{"compound": "gallium zinc oxide (amorphous, 2 Ga per 1 Zn)", "system": "Zn atom (bonded to 4 O; 2.96 Å from the defect) at interstitial H (charge -1; as H on metal; nearest metals Ga at 1.6 Å, Ga at 2.7 Å, Zn at 2.8 Å, Zn at 3.0 Å and Ga at 3.0 Å)", "method": "LAK on r2SCAN geometries", "remark": "such values missed their lab check; a learned potential made the glass; usually not the lowest form at this charge; includes a lasting rearrangement of the glass", "C_Q(⁶⁷Zn) [MHz]": 27.7}
{"compound": "H-terminated Si(100)-(2×1) (one H per dimer atom)", "system": "Ni atom (in C8H18N2Ni; bonded to H and 2 N, and to 2 Si of the surface) of the adsorbed product of the step Si-H* + Ni(iPr-amd)2 → Si-Ni(iPr-amd)* + HiPr-amd (iPr-amd = N,N'-diisopropylacetamidinato), adsorbate coverage of 0.85 per nm²", "method": "r2SCAN ΔSCF on r2SCAN+rVV10 geometries", "remark": "not checked against measurements; the product may have lower forms; less sure for a transition metal in a compound", "Ni 2p3/2 core-level shift with respect to Ni bound to 4 C atoms in gaseous Ni(CO)4 [eV]": -4.01, "Ni 2p3/2 CLS in the initial-state approximation, relative to Ni bonded to 4 C in an isolated Ni(CO)4 molecule [eV]": -2.20, "final-state term of ΔBE(Ni 2p3/2) vs. gas-phase Ni(CO)4 (reference Ni bonded to 4 C) [eV]": -1.81}
{"compound": "substitutional N on an O site with added H near the amorphous Al2O3/amorphous In3GaZn2O8 interface", "system": "in the amorphous In3GaZn2O8, 0.1 Å away from interface 1", "method": "HSE06", "remark": "one site in one model; the glass itself may hold the carrier; the passivant doesn't stay bonded at the defect; includes a wider rearrangement of the stack; its depth differs with its charge; this method missed its lab check", "Fermi level above the amorphous In3GaZn2O8 VBM at which charge states +5 and 0 have equal formation energy [eV]": 1.80}
{"compound": "alpha-Al2O3", "space_group": "R-3c", "system": "Ge on Al's site next to La on Al's site, charge +2, spin 1/2, about C1 symmetry, nucleus: La with 11 O at 2.13 to 3.04 Å, part of the defect, 4.13 Å from the atom with the most spin", "method": "r2SCAN on HSE06 geometries", "remark": "the isotropic part lacks core polarization", "isotropic HFCC for lanthanum-139 [MHz]": 39.6, "¹³⁹La dipolar hyperfine term A_dip (A∥ = A_iso + 2A_dip) [MHz]": 55.9}
{"compound": "2H-WSe2", "space_group": "P63/mmc", "system": "O on Se's site next to interstitial H, 2H polytype, at the measured lattice, charge +1, C3v symmetry", "method": "RPBE", "d(O–H) at the defect [Å]": 0.977}
{"compound": "m-ZrO2", "system": "N at the O position, 4-fold Zr-coordinated O site, mean distance 2.21 Å, total magnetic moment 1 μB for q = 0 and 0 μB for q = -1, metastable configuration for q = 0", "method": "r2SCAN", "remark": "one charge is never the lowest (negative U); from an extrapolated curve; such barriers missed their lab check, and real ones can be far lower", "Eb (Marcus), electron capture, q = 0 [eV]": 1.45}
{"compound": "SiH2Cl2 adsorbed on Ni-terminated δ-Ni2Si(100) (axes b < a < c) precovered with 5.7 Cl per nm²", "system": "1.05 nm² cell", "method": "rev-vdW-DF2", "remark": "this method missed its lab check on clean surfaces; the layer rearranges into a higher form than its reference, and a lower one may exist; it may split as it lands", "change in E_ads with respect to the pristine surface (positive = less strongly bound) [eV]": 0.56}
{"compound": "insertion MoCl5(g) + GeH2(g) → Mo(GeH2Cl)Cl4(g)", "method": "ωB97X-D3(BJ)", "remark": "the bond is only partly broken in the product", "q_Hirshfeld(Mo) in the product [e]": 0.51, "q_Hirshfeld(Ge) in the product [e]": 0.26}
{"compound": "added argon atom in amorphous Ti35Al15N50", "system": "in one cell, at the highest saddle of the easiest endless path, with nearby atoms Ti 2.32, N 2.44, Al 2.51, N 2.52, N 2.57, Ti 2.59, Al 2.61 Å away, without zero-point energy", "method": "r2SCAN", "remark": "not checked against measurements; a cell of the glass isn't fully settled; the settled glass's own saddles weren't calculated, which makes the barrier unsure; an unconverged hop may be higher; for H in metallic glasses such barriers are mostly above the measured ones; a learned potential made the glass", "permeation activation energy per atom relative to Ar gas [eV]": 7.03}
{"compound": "cubic ZnS (F-43m) with Al on 6.25% of the Zn sites (1.6×10²¹ cm⁻³)", "system": "periodic array of neutral dopants, at the undoped r2SCAN lattice, no spin-orbit coupling", "method": "HSE06 on r2SCAN geometries", "remark": "not checked against measurements", "number of free electrons per dopant atom": 1, "calculated Eg (undoped host) [eV]": 3.355}
{"compound": "Nb3B4", "space_group": "No. 71", "system": "single-crystalline, (010) top surface, in-plane current with I ⟂ [100], specularity parameter p = 0 at all surfaces", "method": "r2SCAN + a Boltzmann size-effect model", "remark": "not checked against measurements; its bulk resistivity comes from a calculation that missed its lab check", "square-wire resistivity at 295 K and 5 nm linewidth [μΩ·cm]": 35.0, "square-wire resistivity at 295 K and 10 nm linewidth [μΩ·cm]": 23.1, "square-wire resistivity at 295 K and 20 nm linewidth [μΩ·cm]": 17.1}
{"compound": "a-InGaZnO (In:Ga:Zn = 1:1:4)", "system": "O atom (bonded to 4 Zn; 2.80 Å from the defect) at an O vacancy holding one H (charge -1; as H on metal; the missing O was bonded to 1 In and 2 Zn; nearest metals Zn at 1.6 Å, Zn at 1.8 Å, In at 1.8 Å, In at 2.8 Å and Zn at 2.8 Å)", "method": "r2SCAN", "remark": "such values missed their lab check; a learned potential made the glass; metals trap two of the electrons, and in HSE06 such forms are almost never as stable as charge +1", "¹⁷O quadrupole coupling C_Q (eQV_zz/h) [MHz]": -3.22, "asymmetry parameter η of the electric field gradient tensor": 0.28}
{"compound": "a-InGaZnO (In:Ga:Zn = 1:3:2)", "system": "O atom (bonded to 1 Ga and 3 Zn at 1.89 to 2.35 Å), pristine, quenched model 6", "method": "LAK on r2SCAN geometries", "remark": "such values missed their lab check; a learned potential made the glass", "¹⁷O quadrupole coupling C_Q (eQV_zz/h) [MHz]": 3.30}
{"compound": "CHCHCCHC bound to the Si-terminated (210) face of HfSi (unit cell with b < c < a)", "method": "optB88-vdW//rev-vdW-DF2", "remark": "the same calculation in rev-vdW-DF2 missed its lab check", "formation energy relative to CH4(g) and H2(g) [eV]": 5.48}
{"compound": "(101) face of α-cristobalite (SiO2) bearing 4.9 single silanols (≡Si–OH) per square nanometre", "system": "reaction Ta-O-H* + SiCl4 → Ta-O-SiCl3* + HCl (next cycle's ligand exchange; following O-H* + TaCl5 → O-TaCl4* + HCl and then O-TaCl4* + H2O → O-TaCl3(OH)* + HCl and then O-TaCl3(OH)* + H2O → O-TaCl2(OH)2* + HCl and then O-TaCl2(OH)2* + H2O → O-TaCl(OH)3* + HCl and then O-TaCl(OH)3* + H2O → O-Ta(OH)4* + HCl; the grafted Ta is bonded to one O and one OH of the surface), calculated in a cell of 1.63 square nanometers", "method": "r2SCAN+rVV10", "calculated thin-slab Eg including surface states prior to reaction [eV]": 5.74, "calculated thin-slab band gap including surface states after the reaction and removal of any gaseous product [eV]": 5.48}
{"compound": "interstitial O in amorphous In-Ga-Zn oxide (In:Ga:Zn = 3:2:1)", "system": "at a site where it rests at charge 0 as a peroxide ion, with O bonded to Ga at 1.89 Å, Ga at 2.06 Å, and O bonded to Ga at 2.08 Å, In at 2.15 Å, In at 2.34 Å", "method": "HISS", "remark": "a learned potential made the glass; not checked against measurements, and a related check on crystals missed; a single hole may be bound too weakly; one site in one model", "U_eff [eV]": -1.06}